compound	system	method	remark	result
amorphous Ga-Zn mixed oxide with a molar Ga-to-Zn ratio of 1:5	O atom (bonded to 4 Zn; to 5 Zn without the defect; 2.60 Å from the defect) at an O vacancy holding one H (charge +1; as H on metal; the missing O was bonded to 1 Ga and 2 Zn; nearest metals Zn at 1.7 Å, Zn at 1.9 Å, Ga at 2.4 Å, Zn at 2.8 Å and Zn at 2.8 Å)	LAK on r²SCAN geometries	such values missed their lab check; a learned potential made the glass	quadrupole coupling C_Q of ¹⁷O -2.03 MHz
a single Ti adatom on Ag(110)	-	r²SCAN+rVV10	the adatom is metastable, as it's lower once it enters or rearranges the surface	energy change on exchange with a surface atom -0.334 eV